Calculated properties

DD-PBE0 on HSE06 geometries predicts that a complex of a zirconium-for-hafnium substitution and a fluorine-for-oxygen substitution in monoclinic HfO2 [P2_1/c, No. 14] (charge 0, spin 1/2, on the O site with 3 Hf at a mean 2.08 Å, about C1 symmetry, nucleus: O with 3 Hf at 2.12 to 2.25 Å and 1 Zr at 2.24 Å, 2.24 Å from the atom with the most spin) has an isotropic hyperfine parameter a for ¹⁷O of 0.88 MHz, an anisotropic ¹⁷O hyperfine coupling constant b (A∥ = a + 2b) of -6.12 MHz, a CQ(¹⁷O) of -0.52 MHz and an integrated spin magnetization in the atom's Voronoi volume of 0.070 electrons.
DD-PBE0 on HSE06 geometries predicts that Hf on Si's site next to interstitial O in alpha-quartz SiO2 [P3221] (charge +2, spin 1, about C1 symmetry, nucleus: O with 1 O at 1.22 Å and 1 Si at 1.90 Å, 1.22 Å from the atom with the most spin) has an isotropic hyperfine parameter a for ¹⁷O of -56.0 MHz, an anisotropic ¹⁷O hyperfine coupling constant b (A∥ = a + 2b) of 34.0 MHz, a CQ(¹⁷O) of -10.5 MHz and an integrated spin magnetization in the atom's Voronoi volume of 0.700 electrons.
PBEsol on HSE06 geometries gives Si on Hf's site next to Sr on Hf's site in HfZrO4 [Pc] (polar orthorhombic phase, Hf and Zr in alternate (001) planes, charge -1, spin 1/2, about C1 symmetry, nucleus: O with 1 Si at 1.68 Å, 1 Zr at 2.25 Å and 1 Sr at 2.62 Å, 2.07 Å from the atom with the most spin) (remark: this charge is never the stable one) an isotropic hyperfine parameter a for ¹⁷O of -66.6 MHz, an anisotropic ¹⁷O hyperfine coupling constant b (A∥ = a + 2b) of -55.1 MHz, a CQ(¹⁷O) of 6.22 MHz and an integrated spin magnetization in the atom's Voronoi volume of 0.346 electrons.
r2SCAN on HSE06 geometries gives a lithium-for-gallium substitution in β-Ga2O3 [C2/m, No. 12] (charge -1, spin 1/2, on the Ga site with 4 O at a mean 1.84 Å, about Cs symmetry, nucleus: O with 2 Ga at 1.78 to 1.84 Å and 1 Li at 1.83 Å, 2.94 Å from the atom with the most spin, mean of 2 alike) (remark: in a test radical the isotropic part was over 25% off the all-electron value) an isotropic hyperfine parameter a for ¹⁷O of -7.09 MHz and an anisotropic ¹⁷O hyperfine coupling constant b (A∥ = a + 2b) of -8.22 MHz.
r2SCAN on HSE06 geometries gives a complex of a boron-for-magnesium substitution and an aluminum-for-magnesium substitution in MgO (charge +1, spin 1/2, about Cs symmetry, nucleus: O with 6 Mg at 2.09 to 2.12 Å, 2.99 Å from the atom with the most spin) (remark: in a test radical the isotropic part was over 25% off the all-electron value) an isotropic hyperfine parameter a for ¹⁷O of -8.95 MHz and an anisotropic ¹⁷O hyperfine coupling constant b (A∥ = a + 2b) of -0.34 MHz.
DD-PBE0 on HSE06 geometries gives a complex of a hydrogen interstitial defect and a calcium-for-aluminum substitution in α-Al2O3 (charge -1, spin 1/2, about C1 symmetry, nucleus: O with 3 Al at 1.81 to 1.93 Å, 1 H at 1.98 Å and 1 Ca at 2.08 Å, 1.98 Å from the atom with the most spin) (remark: this charge is never the stable one) an isotropic hyperfine parameter a for ¹⁷O of -53.2 MHz, an anisotropic ¹⁷O hyperfine coupling constant b (A∥ = a + 2b) of -9.43 MHz, a CQ(¹⁷O) of 3.67 MHz and an integrated spin magnetization in the atom's Voronoi volume of 0.052 electrons.
HSE06 hybrid DFT gives a complex of an oxygen monovacancy and a lanthanum-for-zirconium substitution in monoclinic O2Zr (charge 0, spin 1/2, on the O site with 3 Zr at a mean 2.09 Å, about C1 symmetry, nucleus: O with 3 Zr at 2.09 to 2.16 Å and 1 La at 3.13 Å, 4.63 Å from the atom with the most spin) an isotropic hyperfine parameter a for ¹⁷O of -5.74 MHz, an anisotropic ¹⁷O hyperfine coupling constant b (A∥ = a + 2b) of -2.09 MHz, a CQ(¹⁷O) of -1.14 MHz, an EFG asymmetry parameter η of 0.71, an integrated spin magnetization in the atom's Voronoi volume of 0.035 electrons and a s contribution to the site's PAW-sphere spin magnetisation of 0.001 electrons.
PBEsol on HSE06 geometries predicts that a technetium-for-titanium substitution in tetragonal O3SrTi [I4/mcm, No. 140] (charge 0, spin 3/2, about C1 symmetry, nucleus: O with 1 Ti at 1.96 Å, 1 Tc at 1.97 Å and 3 Sr at 2.73 to 2.78 Å, 1.97 Å from the atom with the most spin, mean of 2 alike) (remark: some of the distortion may be the host's own) has an isotropic hyperfine parameter a for ¹⁷O of 0.70 MHz, an anisotropic ¹⁷O hyperfine coupling constant b (A∥ = a + 2b) of 2.65 MHz, a CQ(¹⁷O) of -2.35 MHz and an integrated spin magnetization in the atom's Voronoi volume of 0.115 electrons.
HSE06 hybrid DFT predicts that a technetium-for-germanium substitution in tetragonal GeO2 (charge 0, spin 3/2, about D2h symmetry, nucleus: O with 2 Ge at 1.86 Å and 1 Tc at 1.98 Å, 1.98 Å from the atom with the most spin, mean of 2 alike) has an isotropic hyperfine parameter a for ¹⁷O of 1.83 MHz, an anisotropic ¹⁷O hyperfine coupling constant b (A∥ = a + 2b) of -2.47 MHz, a CQ(¹⁷O) of 7.18 MHz, an EFG asymmetry parameter η of 0.14, an integrated spin magnetization in the atom's Voronoi volume of 0.072 electrons and a s contribution to the site's PAW-sphere spin magnetisation of -0.001 electrons.
HSE06 hybrid DFT gives a complex of a nitrogen-for-oxygen substitution and a nitrogen-for-oxygen substitution in anatase (O2Ti) (charge +1, spin 1/2, about Cs symmetry, nucleus: O with 3 Ti at 1.93 to 1.95 Å, 3.08 Å from the atom with the most spin, mean of 2 alike) (remark: this charge is never the stable one) an isotropic hyperfine parameter a for ¹⁷O of -1.70 MHz, an anisotropic ¹⁷O hyperfine coupling constant b (A∥ = a + 2b) of -1.00 MHz, a CQ(¹⁷O) of -1.11 MHz, an EFG asymmetry parameter η of 0.57, an integrated spin magnetization in the atom's Voronoi volume of 0.007 electrons and a l = 1 component of the spin population in the atom's PAW sphere of 0.004 electrons.
PBEsol on HSE06 geometries gives a complex of a lanthanum-for-hafnium substitution and a lanthanum-for-hafnium substitution in hafnon (HfO4Si) (charge -1, spin 1/2, about C2h symmetry, nucleus: O with 1 Si at 1.61 Å and 2 La at 2.33 to 2.38 Å, with the most spin, mean of 2 alike) an isotropic hyperfine parameter a for ¹⁷O of -9.41 MHz, an anisotropic ¹⁷O hyperfine coupling constant b (A∥ = a + 2b) of -28.7 MHz and an integrated spin magnetization in the atom's Voronoi volume of 0.185 electrons.